First-principles data

Q: What does r2SCAN ΔSCF on r2SCAN+rVV10 geometries give for a surface Al atom (bonded to 3 O, and to S of the adsorbate; 1.7 Å below the adsorbate-free surface's top heavy atom) beside reacted atomic S (turned into HOS (with OH from the slab, on Al)) on a-Al2O3 functionalized with OH at 7.2 groups/nm² (areal coverage of 0.90 per square nanometer) (remark: its lab check passed, but had no case like this; one small patch, and a learned potential made the glass; the surface is metastable, as it has a lower form; other products may be lower)?
A: The core-level Al 2p3/2 binding-energy shift (relative to the substrate's own line) is 0.44 eV, the initial-state part of the Al 2p3/2 shift (relative to the substrate's own line) is 0.43 eV and the final-state (screening) part of the Al 2p3/2 shift (relative to the substrate's own line) is 0.01 eV.